## W_Ga near the a-Al2O3/a-InGa3Zn2O8 interface, interface 1, depth 0.6 Å into a-InGa3Zn2O8, 4 oxygen neighbors
DFT-HSE06 results
remark: one site in one model; one charge is only metastable; the glass itself may hold the carrier; includes a wider rearrangement of the stack; not converged with the cell's size; includes rebonding
E − E_V of amorphous InGa3Zn2O8 for the vertical +1 → +2 transition: 0.60 eV
ionic relaxation energy in charge state +2 after a vertical transition from charge state +1: 2.59 eV
ΔQ = (Σ m_i ΔR_i²)^½ between charge states +2 and +1: 19.9 amu^½ Å